| Crystal | Space group | Method | Result |
|---|---|---|---|
| Na2 O9 S2 V1 | No. 19 | HSE06 | calculated bandgap energy 4.2 eV |
| YPt2CuAl | I-4m2 | r2SCAN | elastic modulus c11 156 GPa; elastic modulus c12 110 GPa; elastic modulus c13 131 GPa; elastic modulus c33 206 GPa; elastic modulus c44 34.8 GPa; elastic modulus c66 39.4 GPa |